First-principles data

Calculations on Eu2Pt2O7 [Fd-3m] with DFT-r2SCAN yield an enthalpy of formation of -1.9 eV atom⁻¹.

Calculations on InYSe3 [No. 160] with r2SCAN+rVV10 yield an enthalpy of formation of -1.4 eV atom⁻¹.

Calculations on InTl2Na3O6 [No. 12] with DFT-r2SCAN yield an enthalpy of formation of -1.4 eV atom⁻¹.

Calculations on Ba4N2ICl [No. 166] with r2SCAN+rVV10 yield an enthalpy of formation of -1.5 eV atom⁻¹.